Computed values

Sr2TeSe2 (space group I4/mmm), at 2 GPa
functional: HSE
volume: 29 Å³ per atom

Sc4Mn4PbSi3 (space group I4mm), ferromagnetic configuration
functional: HSE
calculated band gap: 0.0 eV

CuVO3 (space group Im-3), -3% biaxial strain in the (001) plane, other dimensions held
functional: r²SCAN
mean distance to the nearest neighbour: 1.899 Å
shortest distance from V to its first shell of neighbours: 1.852 Å
longest distance from V to its first shell of neighbours: 1.892 Å

ZrVSnS6 (space group P3m1)
functional: rev-vdW-DF2
formation energy: -1.0 eV per atom

Zr3TiSb4 (space group P-6m2), P-6m2 ordering, 0% unlike pairs
functional: r²SCAN
formation energy: -0.7 eV per atom

TiZr15 (space group Pm-3m)
functional: r²SCAN
density of states within about 0.4 eV of the Fermi level: 1.828 states/eV per atom

La2Rh3Cd (space group R-3m)
functional: GGA-PBEsol
lowest optical phonon at the zone centre (negative if imaginary): 44.37 cm⁻¹

TaMoTe4 (space group Amm2)
functional: BEEF-vdW
formation energy: -0.2 eV per atom

Y6AgIn5 (space group Cmmm), under uniaxial strain of +1.6% in the [001] direction, other dimensions fixed
functional: GGA-PBEsol
density of states within about 0.4 eV of the Fermi level: 0.668 states/eV per atom

EuCo2Sb2 (space group I4/mmm)
functional: PBEsol+SOC
density of states within about 0.2 eV of the Fermi level: 1.333 states/eV per atom
largest spin moment on one atom: 6.482 μB
largest orbital moment on one atom, in size: 0.368 μB

Cd10SSeTe8 (space group C2/m)
functional: r²SCAN
calculated band gap: 0.0 eV

MgHg3SeTe3 (space group P3m1)
functional: GGA-PBEsol
density: 6.861 g/cm³
mean distance to the nearest neighbour: 2.751 Å
lattice constant a: 4.532 Å
lattice constant c: 14.80 Å
mean distance from the Hg site to its 4 nearest neighbours: 2.775 Å